Computed values

PET-OMAD-S (machine-learned potential) gives a sheet of Ge2SbScSe5 (+1% biaxial strain in its plane) a ΔE vs. the undeformed cell of 1.218 meV atom⁻¹ and a mean in-plane 2D stress (positive = tensile) of 1.296 N/m.

r2SCAN predicts that cubic C (carbon) (Fd-3m) (under uniaxial strain of -0.5% in the [110] direction) has a ΔE vs. the undeformed cell of 0.527 meV atom⁻¹ and a uniaxial tensile stress (negative in compression) of -6.044 GPa.

SevenNet-l3i5 (machine-learned potential) predicts that tetragonal CrN (chromium(III) nitride) (I4/mmm) (+1% (001) biaxial strain, out-of-plane dimension fixed) has a ΔE vs. the undeformed cell of 2.020 meV atom⁻¹ and an average in-plane stress (σxx + σyy)/2 (tensile > 0) of 3.583 GPa.

PET-MAD-S 1.6 (machine-learned potential) gives orthorhombic GeSi2O6 (C222) (-1.5% (001) biaxial strain, out-of-plane dimension fixed) a ΔE vs. the undeformed cell of 5.219 meV atom⁻¹ and an average in-plane stress (σxx + σyy)/2 (tensile > 0) of -3.904 GPa.

MACE-MPA-0+D3(BJ) (machine-learned potential) predicts that LaCuOSe (P4/nmm) (-2.4% biaxial strain in the (001) plane, other dimensions held) has a ΔE vs. the undeformed cell of 14.72 meV atom⁻¹ and an average in-plane stress (σxx + σyy)/2 (tensile > 0) of -5.990 GPa.

PET-MAD-S 1.6 (machine-learned potential) predicts that monoclinic Tl2Y2S3O (Pm) (ε_biax = +1% in the (001) plane) has a ΔE vs. the undeformed cell of 1.631 meV atom⁻¹ and an average in-plane stress (σxx + σyy)/2 (tensile > 0) of 1.088 GPa.

PBE gives CuPt-ordered GaP0.5As0.5 (under uniaxial strain of +2% in the [11-20] direction) a ΔE vs. the undeformed cell of 2.988 meV atom⁻¹ and a uniaxial tensile stress (negative in compression) of 2.217 GPa.

MACE-MPA-0+D3(BJ) (machine-learned potential) gives orthorhombic Sb2Se3 (diantimony triselenide) (Pnma) (under uniaxial strain of +1.5% in the [010] direction) a ΔE vs. the undeformed cell of 0.751 meV atom⁻¹ and a uniaxial tensile stress (negative in compression) of 0.574 GPa.